According to PET-OMAD-S (machine-learned potential), hexagonal LaCl3 in P63/m (at 6 GPa) has a mean atomic volume of 23 Å3/atom.
At the PET-OMat-S (machine-learned potential) level, monoclinic Sc2AlIn3N6 in P2/m shows a mean atomic volume of 12 Å3/atom.
According to PBEsol, YInGa2N4 in R3m has a mean atomic volume of 11 Å3/atom.
According to SevenNet-l3i5 (machine-learned potential), cubic HfZrW4 in F-43m has a mean atomic volume of 19 Å3/atom.